First-principles data

Q: What does HSE06-D3(BJ)//r2SCAN+rVV10 with a ωB97M-V cluster correction give for the reaction O-H* + Ge2H6 → O-GeH3* + GeH4 (first ligand exchange; GeH3 = germyl) on α-cristobalite SiO₂(101) surface with 4.9 single silanol groups/nm² (computational cell spanning 1.63 nm^2) (remark: r2SCAN+rVV10 missed its lab check on barriers)?
A: The intrinsic activation energy (adsorbed state to transition state) is 2.03 eV, the E(TS) − E(separated reactants) is 1.61 eV, the reverse barrier height measured from the adsorbed product state is 1.99 eV and the overall barrier height including desorption, max(E_j − E_i) over all states i and later states j is 2.03 eV.